DFT results

Formula	Symmetry	Theory	Remark	Energy relative to the composition-weighted average of La3BiO6 and La3AsO6 in their R-3 forms [meV per atom]
BiLa6AsO12	R-3	DFT-PBEsol	doubtful: the cell and its end members may not have kept one structure	-17.24